Calculated properties

rutile (TiO$_{2}$), Ti-site Rh, charge +2, spin 3/2, about C2 symmetry, nucleus: Ti with 6 O at 1.80 to 2.19 Å, 3.07 Å from the atom with the most spin, mean of 2 alike
functional: DD-PBE0 on HSE06 geometries
remark: not checked against measurements; the ground state is unsure
⁴⁷Ti quadrupolar coupling constant: 20.5 MHz